{"compound": "ZrSnTaSe4Te2", "space_group": "Cm", "method": "HSE06", "calculated VBM–CBM gap [eV]": 0.00}
{"compound": "rhombohedral Zn2SSe", "space_group": "R3m, No. 160", "system": "+2% biaxial strain in the (0001) plane, other dimensions held", "method": "optB88-vdW", "calculated min. direct gap [eV]": 1.271}
{"compound": "tetragonal Al2GaBN4", "space_group": "I-42m, No. 121", "system": "at 9 GPa", "method": "PET-MAD-S 1.6 (machine-learned potential)", "mean phonon thermal conductivity κ_ph at a temperature of 300 K [W/m·K]": 86.09, "in-plane (⊥ c) lattice thermal conductivity at 300 K [W/m·K]": 91.89, "c-axis lattice thermal conductivity at 300 K [W/m·K]": 74.49, "lattice thermal conductivity (κ_xx + κ_yy + κ_zz)/3 at 300 K with one isotope per element [W/m·K]": 90.68}
{"compound": "tetragonal MoSrF6", "space_group": "I4/m, No. 87", "system": "-1% uniaxial strain along [110]", "method": "vdW-DF-C09", "total magnetic moment per atom [Bohr magnetons per atom]": 0.25}